Simulation summary

Compound	Space group	System	Functional	Remark	Result
Zr3Si3N8	R3	-	PBEsol	-	directional harmonic mean hole mass ⟨1/m$_{h}$*⟩⁻¹ 1.481 m_e; isotropic shear modulus μ (Hill approximation) 72.26 GPa; VRH Young's modulus 188.3 GPa; elastic modulus C$_{11}$ 250.6 GPa; elastic modulus C$_{12}$ 118.5 GPa; elastic modulus C$_{13}$ 87.62 GPa
K$_{4}$Na$_{2}$MnCl$_{8}$	I4/mmm	-	r2SCAN	doubtful	directional harmonic mean hole mass ⟨1/m$_{h}$*⟩⁻¹ 8.132 m_e
LiNbS$_{3}$	R$\bar{3}$	-	LDA	-	directional harmonic mean hole mass ⟨1/m$_{h}$*⟩⁻¹ 0.803 m_e
BaSr$_{2}$Ti$_{3}$O$_{9}$	P$\bar{3}$m1	-	PBEsol	-	directional harmonic mean hole mass ⟨1/m$_{h}$*⟩⁻¹ 1.083 m_e
In$_{3}$Al$_{2}$GaN$_{6}$	C2/m	-	PBEsol	-	directional harmonic mean hole mass ⟨1/m$_{h}$*⟩⁻¹ 0.569 m_e
AgAlCl$_{4}$	P$\bar{1}$	-	LDA	doubtful	directional harmonic mean hole mass ⟨1/m$_{h}$*⟩⁻¹ 2.951 m_e
Be2Zn4Te3Se3	Cm	-	PBEsol	-	directional harmonic mean hole mass ⟨1/m$_{h}$*⟩⁻¹ 0.256 m_e
BiSb$_{5}$Se$_{2}$Te$_{7}$	Cm	freestanding sheet, 1L	r2SCAN+D3(BJ)	-	directional harmonic mean hole mass ⟨1/m$_{h}$*⟩⁻¹ 0.412 m_e